| Crystal | Space group | Case | Theory | Remark | ²⁷Al isotropic hyperfine coupling constant [MHz] | ²⁷Al anisotropic hyperfine constant b (A∥ = a + 2b) [MHz] |
|---|---|---|---|---|---|---|
| α-Al2O3 | R-3c | Zn on Al's site next to interstitial H, charge -1, spin 1/2, about C3 symmetry, nucleus: Al with 6 O at 1.88 to 1.97 Å and 1 H at 1.95 Å, 1.95 Å from the atom with the most spin | PBEsol on HSE06 geometries | this charge is never the stable one; the isotropic part lacks core polarization | -15.1 | 2.74 |
| 2H-aluminum nitride | - | magnesium–vacancy defect pair (Mg_Al–Vac_Al), charge -1, spin 3/2, about Cs symmetry, nucleus: Al with 4 N at 1.83 to 1.90 Å, 3.88 Å from the atom with the most spin, mean of 2 alike | DD-PBE0 on HSE06 geometries | the isotropic part lacks core polarization | -7.42 | 0.41 |